DFT results

r2SCAN-D4//ωB97X-D3(BJ) run on gas-phase dissociative electron attachment e⁻ + AlMe(NMe2)2 → AlMe(NMe2) + NMe2⁻ (remark: not checked against measurements) finished: 0 K thermochemical threshold energy = 3.19 eV
optB88-vdW//rev-vdW-DF2 run on SiH3N(C(CH3)(NCH3))(CH3) adsorbed on Ni/Si-terminated NiSi(010) (axes b < a < c) (remark: the same calculation in rev-vdW-DF2 missed its lab check on binding energies) finished: harmonic Gibbs free energy of adsorption at 10 Pa and 200 °C = -0.38 eV, harmonic Gibbs free energy of adsorption at 10 Pa and 300 °C = -0.04 eV, harmonic Gibbs free energy of adsorption at 10 Pa and 400 °C = 0.29 eV
HSE06 on r2SCAN geometries run on amorphous In-Ga-Zn oxide (In:Ga:Zn = 5:1:3), Zn atom (bonded to 4 O at 1.92 to 2.00 Å), defect-free, quenched sample 3 (remark: such values missed their lab check; a learned potential made the glass) finished: ⁶⁷Zn quadrupole coupling C_Q (eQV_zz/h) = 16.6 MHz
r2SCAN on r2SCAN+rVV10 geometries run on phosphorus-doped 2H-WSe2 (P63/mmc) at a doping level of 5.0×10²⁰ atoms/cm³ (1.56% Se-site substitution), bulk layered crystal, periodic array of neutral dopants, at the undoped r2SCAN+rVV10 lattice, no spin-orbit coupling (remark: not checked against measurements) finished: energy of the conduction valley at 0.25 of the way from K to H relative to the band edge (undoped host) = 0.255 eV, change on doping in the energy of the conduction valley at 0.25 of the way from K to H relative to the band edge = -0.017 eV, depth of the valence valley at K below the valence band edge (undoped host) = 0.225 eV, change on doping in the depth of the valence valley at K below the valence band edge = 0.025 eV
DFT (r2SCAN) run on Au substituting for Si at the Σ5 (001) twist grain boundary in diamond-cubic Si, substituting on the most compressed Si site, charge 0, one solute atom per 1.48 nm² (remark: not checked against measurements) finished: ΔE_seg (bulk Si substitutional reference, negative = exothermic segregation) = -0.72 eV
optB88-vdW//r2SCAN+rVV10 run on bare (0001) face of ruthenium, reaction Ru(C6H6)(chd) → C12H13Ru* + H* (by C-H scission; Ru(C6H6)(chd) = (benzene)(1,3-cyclohexadiene)ruthenium) at a full inhibitor layer of aniline (bound by aniline → C6H6N* + ½ H2; 1.9 per nm²), 1.57 nm² cell (remark: not checked against measurements; a spectator ligand has slipped on or left its metal) finished: energy change of reaction from isolated reactants to adsorbed products = -0.22 eV
DFT (r2SCAN) run on non-crystalline In–Ga–Zn oxide with [In]:[Ga]:[Zn] = 2:2:1, O atom (bonded to 1 In and 2 Ga; 3.84 Å from the defect) at interstitial H (charge -1; as H on metal; nearest metals In at 1.8 Å, In at 2.0 Å, Ga at 2.8 Å, In at 3.1 Å and Zn at 3.2 Å) (remark: such values missed their lab check; a learned potential made the glass; usually not the lowest form at this charge) finished: ¹⁷O QCC (C_Q) = 4.99 MHz, quadrupolar asymmetry parameter ηQ = 0.26
r2SCAN+rVV10 run on H/Si(001)-(2×1), H-covered everywhere but the reaction site, reaction SiCl3* + H* → SiCl2* + HCl(g) (elimination from an adsorbed fragment; the group's Cl leaves with the other site's H, and its Si atom bonds to that site) at the two atoms of one dimer (Ge-SiCl3 and Ge-H), 2.36 nm² cell finished: Si–Ge distance for the bond formed in the reaction, in the product = 2.34 angstrom